Simulation summary

DFT (PBE) run on PdNi(001) slab (space group Pmmn), 21.6 Å thick finished: density of states within about 0.2 eV of the Fermi level = 1.662 states/eV per atom, spin polarisation near the Fermi level = -80.98 %, largest spin moment on one atom = 0.865 μB
DFT (PBEsol) run on Ru3Ir (space group Imm2) finished: density of states within about 0.2 eV of the Fermi level = 0.786 states/eV per atom, mean Fermi velocity = 6.071 10⁵ m/s
DFT (PBEsol) run on CoAl2 (space group P-3m1) finished: density of states within about 0.2 eV of the Fermi level = 0.611 states/eV per atom, mean Fermi velocity = 4.585 10⁵ m/s, spin polarisation near the Fermi level = -3.29 %, largest spin moment on one atom = 0.450 μB
DFT (PBEsol) run on TaN (space group P63/mmc), (10-10) surface, 7.7 Å film finished: density of states within about 0.2 eV of the Fermi level = 0.407 states/eV per atom
DFT (PBE) run on Mn3Al(110) slab (space group Fm-3m), 8.1 Å thick (remark: not the ground state; doubtful: the cells may be in different spin or electronic states, so their differences needn't come from the stated change) finished: density of states within about 0.2 eV of the Fermi level = 0.943 states/eV per atom, spin polarisation near the Fermi level = -8.86 %, largest spin moment on one atom = 2.938 μB
DFT (PBEsol) run on Au2InGa2, film with its surfaces parallel to the (0001) planes, ~13 Å thick, indexed on the ordered crystal's axes, outermost Ga replaced by Sn finished: density of states within about 0.2 eV of the Fermi level = 0.555 states/eV per atom
DFT (PBE) run on PtCu2 (space group C2/m), (100) surface, 7.9 Å film (remark: doubtful) finished: density of states within about 0.2 eV of the Fermi level = 0.550 states/eV per atom
DFT-LDA run on beta-GaTe finished: density of states within about 0.2 eV of the Fermi level = 0.025 states/eV per atom
DFT (PBE) run on NiFe (space group P4/nmm), (110) surface, 5.3 Å film finished: density of states within about 0.2 eV of the Fermi level = 1.165 states/eV per atom, largest spin moment on one atom = 2.913 μB
r²SCAN+D3(BJ) run on TiSnTaS6 (space group R3), sheet, 2 layers finished: density of states within about 0.2 eV of the Fermi level = 0.195 states/eV per atom
DFT (PBE) run on InGaBi2(001) slab (space group P4_2/nmc), 14.8 Å thick (remark: doubtful) finished: density of states within about 0.2 eV of the Fermi level = 0.359 states/eV per atom
DFT-LDA run on W3Mo (space group Cmmm), (010) surface, 6.7 Å film finished: density of states within about 0.2 eV of the Fermi level = 0.921 states/eV per atom